[PBE] Bi-IV: DOS near EF (about ±0.4 eV) = 0.566 states/eV per atom, E − E(C2/m) = 28.76 meV per atom
[r2SCAN] ZrNb₃Mo₂N₆ in P3m1, +2.4% biaxial strain parallel to (0001): DOS near EF (about ±0.4 eV) = 0.411 states/eV per atom
[PBE] Mg4VN4 in P-43m, spins ferromagnetic: DOS near EF (about ±0.4 eV) = 0.281 states/eV per atom, electron spin polarization in an energy window around EF = 96.39 %, largest local spin magnetic moment μ_spin = 0.940 μB
[PBEsol] Au₂CuSn₃ in P3̄m1, uniaxially strained by -0.75% along [0001]: DOS near EF (about ±0.4 eV) = 0.344 states/eV per atom, strain-induced change in total energy = 0.577 meV per atom, uniaxial stress σ (positive in tension) = -1.121 GPa